r2SCAN+rVV10 run on Cl6TeTl2 [Fm-3m] finished: largest principal effective mass of holes = 2.85 m_e, splitting between the top two valence bands at the VBM = 1.08 eV, smallest splitting between the lowest and next conduction bands near the conduction band minimum = 0.97 eV, minimum VB1–VB2 splitting over states near the VBM = 0.99 eV, average effective mass of the heavier carrier = 2.85 m_e, ratio of the larger to the smaller of the average electron and hole effective masses = 5.28
r²SCAN run on Li2CdGeO4 [Pmn21] finished: largest principal effective mass of holes = 13.52 m_e, splitting between the top two valence bands at the VBM = 0.00 eV, smallest splitting between the lowest and next conduction bands near the conduction band minimum = 2.66 eV, minimum VB1–VB2 splitting over states near the VBM = 0.00 eV
r²SCAN run on rhombohedral germanium monoselenide finished: largest principal effective mass of holes = 0.16 m_e, splitting between the top two valence bands at the VBM = 2.52 eV, smallest splitting between the lowest and next conduction bands near the conduction band minimum = 0.48 eV, minimum VB1–VB2 splitting over states near the VBM = 2.42 eV, energy separation between the CBM and the opposite-spin conduction band edge = 0.00 eV, energy separation between the VBM and the opposite-spin valence band edge = 0.00 eV
r²SCAN run on AgNO3·H2O [C2] (remark: or more) finished: largest principal effective mass of holes = 50 m_e
r²SCAN run on CaI4Sn [Pmm2] finished: largest principal effective mass of holes = 0.97 m_e, splitting between the top two valence bands at the VBM = 0.87 eV, smallest splitting between the lowest and next conduction bands near the conduction band minimum = 1.24 eV, minimum VB1–VB2 splitting over states near the VBM = 0.71 eV, average in-plane hole effective mass (r2SCAN) = 0.56 m_e
r2SCAN+D4 run on BiBr2I [C2/m] (remark: or more) finished: largest principal effective mass of holes = 50 m_e
r²SCAN run on BrInMgS2 [R-3m] finished: largest principal effective mass of holes = 3.13 m_e, splitting between the top two valence bands at the VBM = 0.25 eV, smallest splitting between the lowest and next conduction bands near the conduction band minimum = 0.19 eV, minimum VB1–VB2 splitting over states near the VBM = 0.00 eV, average in-plane hole effective mass (r2SCAN) = 3.13 m_e
r²SCAN run on Zn2P2Se6 [P-31m] finished: largest principal effective mass of holes = 1.55 m_e, splitting between the top two valence bands at the VBM = 0.78 eV, smallest splitting between the lowest and next conduction bands near the conduction band minimum = 0.92 eV, minimum VB1–VB2 splitting over states near the VBM = 0.48 eV, average in-plane hole effective mass (r2SCAN) = 0.42 m_e
r²SCAN run on rubidium zirconate [C2/m] finished: largest principal effective mass of holes = 3.31 m_e, splitting between the top two valence bands at the VBM = 0.33 eV, smallest splitting between the lowest and next conduction bands near the conduction band minimum = 0.50 eV, minimum VB1–VB2 splitting over states near the VBM = 0.21 eV
r2SCAN+rVV10 run on half-Heusler HfIrSb finished: largest principal effective mass of holes = 0.51 m_e, splitting between the top two valence bands at the VBM = 0.00 eV, smallest splitting between the lowest and next conduction bands near the conduction band minimum = 1.60 eV, minimum VB1–VB2 splitting over states near the VBM = 0.00 eV, average effective mass of the heavier carrier = 0.51 m_e
r²SCAN run on Ba3S2Se [P-3m1] finished: largest principal effective mass of holes = 1.23 m_e, splitting between the top two valence bands at the VBM = 0.00 eV, minimum direct CB1–CB2 splitting near the CBM = 1.37 eV, minimum VB1–VB2 splitting over states near the VBM = 0.00 eV
r²SCAN run on half-Heusler lithium zinc phosphide finished: largest principal effective mass of holes = 0.38 m_e, splitting between the top two valence bands at the VBM = 0.00 eV, smallest splitting between the lowest and next conduction bands near the conduction band minimum = 1.12 eV, minimum VB1–VB2 splitting over states near the VBM = 0.00 eV, average effective mass of the heavier carrier = 0.38 m_e